Calculations on Na2SrThTe4 (P2/m) with r2SCAN + spin-orbit coupling yield a valence-band spin-splitting energy of 0.00 meV, a spin-splitting coefficient α_VB of 0.00 eV Å, a spin splitting Δ_CB of 0.00 meV and a linear spin-splitting coefficient of the conduction band of 0.00 eV Å. With r2SCAN, we obtain for Ta5Tc3 (P4/mmm) a volume per atom of 16.5 Å³/atom.